DFT-HSE06 predicts that the As-C pair (As_Si–C_i) in c-Si (net spin 0 μB at charge +1 and 1 μB at charge 0, in a metastable form at charge 0) (remark: such energies were too low in their lab check) has a vertical emission energy if radiative (electron capture at charge +1) of 0.33 eV, a vertical photoionization energy (electron release from charge 0) of 0.53 eV, a vertical emission energy if radiative (hole capture at charge 0) of 0.61 eV and a vertical photoionization energy (hole release from charge +1) of 0.81 eV.
DFT-r2SCAN predicts that an In atom (neighbours O at 2.05, 2.09, 2.09 and 2.11 Å; nearest metal Zn at 3.14 Å; 2.36 Å from the defect) at an O vacancy (charge +2; the missing O was bonded to 2 In and 2 Zn; nearest metals Zn at 2.1 Å, In at 2.4 Å, In at 2.5 Å, Zn at 2.5 Å and In at 3.2 Å) in amorphous In-Ga-Zn oxide (In:Ga:Zn = 3:1:2) (remark: not checked against measurements; a learned potential made the glass; without the cell's charged background, about 0.2 eV higher per unit of positive charge; with the core hole its sign may differ) has an initial-state In 1s binding-energy shift (relative to its element's mean in the defect-free film) of 0.64 eV and an initial-state In 1s binding-energy shift (relative to the same atom without the defect) of 0.63 eV.
PBE0-D3(BJ)//ωB97X-D3(BJ) predicts that the gas-phase dissociative ionization e⁻ + CuCl(vtms) → CuCl⁺ + SiMe3(vinyl) + 2 e⁻ (vtms: vinyltrimethylsilane) (remark: not checked against measurements) has a thermochemical threshold energy at 0 K of 11.83 eV.
transition-state theory on r²SCAN+rVV10 gives the reaction F* + SiMe3(NMe2) → NMe2* + SiMe3F (SiMe3(NMe2) = (dimethylamino)trimethylsilane) on amorphous Al2O3 with 7.2 F per nm² (1.11 nm² cell, gas at 10 Pa) (remark: not checked against measurements; one patch of a glass that a learned potential made; other bonds change too; the slab has a lower form) a Arrhenius activation energy of desorption of the gaseous product (250 °C) of 0.89 eV, a log10 of the prefactor of desorption of the gaseous product in s⁻¹ (250 °C) of 16.6 and a log10 of the rate constant of desorption of the gaseous product in s⁻¹ (250 °C) of 8.0.
r²SCAN-D4//ωB97X-D3(BJ) predicts that the electron-induced heterolytic cleavage SiS2 → SiS⁺ + S⁻ in the gas phase (remark: not checked against measurements) has a thermochemical threshold energy at 0 K of 11.95 eV.
CCSD(T)//ωB97X-D3(BJ) gives gaseous SiF2(OH)2 (name: difluorodihydroxysilane) (remark: not checked against measurements) a vertical ionization energy of 13.38 eV and an adiabatic ionization energy of 12.21 eV.
detailed balance with unit sticking on rev-vdW-DF2 gives ring fragment cyclo[C(CH2CH3)CH2CH2CH2CH] adsorbed on the Al-terminated RuAl(100) facet (remark: this method missed its lab check on binding energies) a log10 of the desorption rate constant in s⁻¹ (200 °C) of 7.6, a log10 of the desorption rate constant in s⁻¹ (300 °C) of 9.5 and a log10 of the desorption rate constant in s⁻¹ (400 °C) of 10.7.
B3LYP-D4/C-PCM predicts that the aqueous cleavage of the Si-H bond of Si(SiH3)2(OH)-H (a cluster model of silicon) by HF (3 further explicit waters, etchant at 1 mol/L, associative path) (remark: this method missed its lab check) has a Gibbs energy rise at 25 °C (between the two points that set ωB97M-V's barrier) of 75.8 kJ/mol.
HSE06-D3//r²SCAN+rVV10 predicts that Sn(NMe2)4 adsorbed on Si0.5Ge0.5(100), with OH on each dimer's Si and H on its Ge, on alternate sides of the row (coverage 0.82 per nm², reacted: SnC8H26N4 (with H2 from the surface, on Ge)) (remark: not checked against measurements; one random arrangement of the alloy; other products may be lower) has a reactive adsorption energy from the gas (negative if exothermic) of -2.28 eV.
RPBE on rescaled r²SCAN geometries predicts that a free-standing (100) slab, 3.08 nm thick, of Ag (Fm-3m) (15 atomic layers) has a density of states at the Fermi level of 0.282 states/(eV atom).
LAK on r²SCAN geometries predicts that an O atom (bonded to 2 In and 1 Ga; 2.59 Å from the defect) at interstitial H (charge -1; as H on metal; nearest metals Ga at 1.6 Å, Ga at 2.4 Å, Zn at 2.4 Å, Zn at 2.9 Å and In at 3.2 Å) in amorphous In-Ga-Zn-O (In:Ga:Zn = 5:1:6) (remark: such values missed their lab check; a learned potential made the glass; usually not the lowest form at this charge) has a quadrupole coupling C_Q of ¹⁷O of 4.77 MHz.
ωB97M-V/SMD//B3LYP-D4 gives the Si–H cleavage reaction of SiH2F-H with OH⁻ in water (3 further explicit waters, etchant at 1 mol/L, associative path) (remark: this method missed its lab check; no saddle was found, so a constrained structure stands in for it; in ωB97M-V/SMD it lies below a neighboring minimum, so is no barrier from that side) a Gibbs energy of the first transition state relative to the separated reactants (Si-O forms and H transfer, 25 °C) of 29.7 kJ/mol.
DFT-r2SCAN predicts that a Zn atom (bonded to 4 O at 1.91 to 2.06 Å) in am-InGaZnO4 (defect-free, quenched sample 1) (remark: such values missed their lab check; a learned potential made the glass) has a quadrupole coupling C_Q of ⁶⁷Zn of 23.1 MHz and a field-gradient asymmetry η of 0.57.
transition-state theory on HSE06-D3(BJ)//r²SCAN+rVV10 predicts that the etch step (*CH2)2(*O)SiF + HCl(g) → (*CH2)(*O)SiClF + *CH3 (HCl breaking the Si-C back bond; CH2 in place of two of the site's O neighbours) on hydroxylated α-cristobalite SiO2(101) with 4.9 single silanols per nm² (1.63 nm² cell) (remark: r2SCAN+rVV10 missed its lab check on barriers) has a log10 of the rate of crossing the barrier in s⁻¹ (from the gas at 1 Torr, per free site, 25 °C) of -25.2, a log10 of the rate of crossing the barrier in s⁻¹ (from the gas at 1 Torr, per free site, 250 °C) of -13.4, a log10 of the rate of crossing the barrier in s⁻¹ (from the gas at 1 Torr, per free site, 600 °C) of -7.1, a log10 of the rate constant of crossing the barrier in s⁻¹ (from the adsorbed state, 25 °C) of -23.3, a log10 of the rate constant of crossing the barrier in s⁻¹ (from the adsorbed state, 250 °C) of -8.2 and a log10 of the rate constant of crossing the barrier in s⁻¹ (from the adsorbed state, 600 °C) of -0.2.
PBEsol ΔSCF on r²SCAN+rVV10 geometries gives a Cl atom (bonded to 3 W of the surface) of reacted HCl (split into Cl (on W) and H (on W)) on bare W(110) slab (coverage 0.88 per nm²) (remark: not checked against measurements; other products may be lower) a core-level Cl 2p3/2 binding-energy shift (relative to Cl bonded to H in gaseous HCl, after adding the adsorbate-free surface's work function) of -2.81 eV.
DFT-HSE06 gives an O vacancy near the interface of amorphous HfO2 on amorphous In3GaZn2O8 (0.4 Å into the amorphous HfO2 from interface 1, at a site bonded to 2 Hf + 1 In + 1 Zn) (remark: one site in one model; one charge is only metastable; includes a wider rearrangement of the stack; not converged with the cell's size; a lower structure may be missing; this method missed its lab check) a transition level above valence band of amorphous In3GaZn2O8 (+2/+1) of 2.50 eV, a transition level below conduction band of amorphous In3GaZn2O8 (+2/+1) of -0.24 eV, a transition level above valence band of amorphous HfO2 (+2/+1) of 2.92 eV and a transition level below conduction band of amorphous HfO2 (+2/+1) of 2.63 eV.
HSE06 + transition-state theory with r²SCAN prefactors gives an O vacancy occupied by two H in amorphous In-Ga-Zn oxide with In:Ga:Zn = 1:1:2 (mean over sites) (remark: a learned potential made the glass; not checked against measurements; in r2SCAN it would probably ionise first at some sites) a log10 of the lowest-barrier hop's rate per second (charge 0, from two H on metals to H2, at 100 °C) of -2.6, a log10 of the lowest-barrier hop's rate per second (charge 0, from two H on metals to H2, at 250 °C) of 2.0 and a log10 of the lowest-barrier hop's rate per second (charge 0, from two H on metals to H2, at 400 °C) of 4.5.
HSE06 + one-dimensional multiphonon theory gives a vacancy of Ga in zinc-blende GaAs (F-43m) (net spin 2 μB at charge -1 and 1 μB at charge -2) (remark: from an extrapolated curve; other routes probably dominate; such values missed their lab check badly, and real capture can be far faster) a direct multiphonon capture cross-section at 300 K (hole capture at charge -2) of 9.2e-17 cm², a direct multiphonon capture cross-section at 150 K (hole capture at charge -2) of 1.9e-18 cm², a direct multiphonon capture cross-section at 450 K (hole capture at charge -2) of 8.3e-16 cm², a direct multiphonon capture coefficient at 300 K (hole capture at charge -2) of 1.4e-09 cm³/s and an activation energy of the capture cross-section near 300 K (hole capture at charge -2) of 0.15 eV.
ωB97M-V/SMD//B3LYP-D4 with 12 explicit outer waters plus a DLPNO-CCSD(T) correction found without them gives [MoO4]²⁻(aq) + C6H6O2(aq) ⇌ [MoO3(C6H4O2)]²⁻(aq) + H2O (ligand, in any protonation state: catecholate) (remark: not checked against measurements, and ωB97M-V/SMD's mean absolute error on binding constants is 1.8 log units) a log10 of the equilibrium constant at 25 °C of 2.4.
r²SCAN on r²SCAN+rVV10 geometries predicts that a free-standing (101) film of 5 cation layers cut from tetragonal (P42/nmc) Hf0.5Zr0.5O2 (indexed on a 3.6 × 3.6 × 5.2 Å cell, Hf and Zr in alternate planes, with 2 × (O replaced by 2 F) on each face per 45 Å² cell) (remark: not checked against measurements) has a surface energy (mean of both faces, relative to the crystal and free HF and H2O at 0 K) of -0.33 J/m2, an energy relative to the bulk monoclinic (P21/c) phase and free HF and H2O at 0 K of 21.3 meV per cation, an energy of the crystal that it was cut from relative to the bulk monoclinic (P21/c) phase of 114.1 meV per cation, an energy change from the bare film (per O replaced by 2 F, taking up HF and giving off H2O, negative if favorable) of -2.259 eV and a magnitude of the difference between its faces' vacuum levels of 0.04 eV.
r²SCAN+rVV10 gives rutile TiO2 with 1 Ca for Ti and 2 interstitial H in 16 formula units (lowest arrangement found, stress-free, space group P1) (remark: not checked against measurements; the rutile cell can't hold a distortion that may lower it) a mean bond length of Ti of 1.947 Å, a shortest bond of Ti of 1.809 Å, an effective coordination number of Ti of 5.6, a largest displacement of Ti from its ideal site of 0.23 Å, a mean bond length of Ca of 2.222 Å and a shortest bond of Ca of 2.195 Å.
transition-state theory on ωB97M-V//r²SCAN+rVV10 gives the reaction N-H* + HfCpCl3 → N-Hf(C5H5)Cl2* + HCl (HfCpCl3 = trichloro(cyclopentadienyl)hafnium) at a full inhibitor layer of acetic acid (bound by AcOH + NH2* → C2H3O2* + NH3; 4.3 per nm²), less one molecule per cell, on a-Si3N4 with 4.3 NH2/nm² and 4.3 NH/nm² (1.16 nm² cell, gas at 10 Pa) (remark: not checked against measurements; its edge-sharing tetrahedra may be unusually reactive; one patch of a glass that a learned potential made; the slab has a lower form; with estimated vibrations) a Arrhenius activation energy of the reaction from the adsorbed state (250 °C) of 1.72 eV, a log10 of the rate constant of the reaction from the adsorbed state in s⁻¹ (250 °C) of -3.5 and a log10 of the reaction probability per collision (250 °C) of -7.9.
HSE06-D3(BJ)//r²SCAN+rVV10 predicts that an inhibitor layer of (tert-butyl)(dimethylamino)dimethylsilane (bound by SiMe2(tBu)(NMe2) + H* → SiC6H15* + C2H7N) on a-HfO2 with an OH site density of 6.7 sites/nm² (1.19 nm² cell) (remark: r2SCAN+rVV10 missed its lab check on layers' densities and losses; one patch of a glass that a learned potential made; this layer may not form) has a reaction energy per added molecule (from 0 to 0.8 per nm²) of -1.16 eV, a reaction energy per added molecule (from 0.8 to 1.7 per nm²) of -1.44 eV and a reaction energy per added molecule (from 1.7 to 2.5 per nm²) of 0.00 eV.
HSE06 on r²SCAN geometries predicts that an O atom (of a hydroxyl; neighbours Ga at 1.89 Å (which has 5 O), Ga at 1.94 Å (3 O); H at 0.970 Å; 0.97 Å from the defect) at interstitial H (charge -1; as a hydroxyl; nearest metals Ga at 2.4 Å, Ga at 2.4 Å, Zn at 2.9 Å, Ga at 2.9 Å and Ga at 3.3 Å) in amorphous Ga-Zn oxide (Ga:Zn = 5:1) (remark: such values missed their lab check; a learned potential made the glass; metals trap two of the electrons, and in HSE06 such forms are almost never as stable as charge +1) has a quadrupole coupling C_Q of ¹⁷O of 7.98 MHz and a field-gradient asymmetry η of 0.73.
RPBE on rescaled r²SCAN geometries gives a freestanding [111]-oriented nanowire, 0.42 nm in diameter, of CoSi (P213) (10 atoms per repeat, as Co5Si5) (remark: this method missed its lab check on elements' work functions; partly reconstructed from the ideal cut) a work function of 4.52 eV.
DFT-r2SCAN predicts that H diffusion along the coincidence interface of Rh(111) with Al-terminated α-Al2O3(0001) (matched at 3:1 surface cells, rotated by 30°, Al2O3 strained by -2.2% and -2.2%) (remark: this method missed its lab check; an idealized interface; the cell's two interfaces act on each other across the thin layer) has a migration barrier of the interstitial H (along [-101]) of 0.29 eV and a migration barrier of the interstitial H (along [1-21]) of 0.29 eV.
rev-vdW-DF2 predicts that an ordered monolayer of the thiol C8H18S (R-SH → RS* + ½ H2, R = octyl) on bare Co(0001) (3.81 molecules per nm², 1 per cell) (remark: this kind of calculation missed its lab check; such tilts were far too large) has a tilt of the tails from the surface normal of 48 degrees.
ωB97M-V without VV10//ωB97X-D3(BJ) predicts that gaseous IrBr(CO)3 (name: bromotricarbonyliridium) (remark: not checked against measurements) has a mean static electronic polarizability of 15.7 Å³.
DFT-PBEsol gives the antipolar Pbca phase of HfO2 with Ni substituted on 3.12% of the cation sites and 1.56% of the O sites vacant for charge compensation (stress-free, one quasi-random Hf31NiO63 cell) (remark: not checked against measurements) an energy relative to the polar Pca21 phase of -8.1 meV per formula unit.
r²SCAN on HSE06 geometries gives a Sn-site vacancy (VSn) in rutile SnO2 (P42/mnm) (charge -3, spin 1/2, about C1 symmetry, nucleus: Sn with 6 O at 1.96 to 2.11 Å, 3.84 Å from the atom with the most spin) a net spin on the atom (in its Voronoi cell) of -0.001 electrons.
r²SCAN + one-dimensional multiphonon theory with HSE06 coupling gives a Zr-site vacancy (VZr) in monoclinic ZrO2 (net spin 1 μB at charge -1 and 0 μB at charge -2, in a metastable form at charge -1) (remark: one charge is never the lowest (negative U); the host also self-traps holes; from an extrapolated curve; near or past the s-wave limit, so it only shows fast capture; such values missed their lab check badly, and real capture can be far faster) a direct multiphonon capture cross-section at 300 K (hole capture at charge -2) of 8.3e-14 cm².
ωB97M-V//ωB97X-D3(BJ) gives gaseous SbHMe⁺ (cation of: hydrido(methyl)antimony) a ground-state spin multiplicity of 1.